{"formula": "ordered Ga0.25Al0.75P", "sg": "P-43m, No. 215", "case": "substitutional Pd on the Ga site (PdGa), alloy with ordered site occupancies", "xc": "DD-RSH-CAM", "distance from the Pd atom to its nearest neighbour, P (charge +1) [Å]": 2.33, "displacement of the Pd atom from the lattice site (charge +1) [Å]": 0.20, "distance from the Pd atom to its nearest neighbour, P (charge 0) [Å]": 2.38, "displacement of the Pd atom from the lattice site (charge 0) [Å]": 0.01, "distance from the Pd atom to its nearest neighbour, P (charge -1) [Å]": 2.38, "displacement of the Pd atom from the lattice site (charge -1) [Å]": 0.15}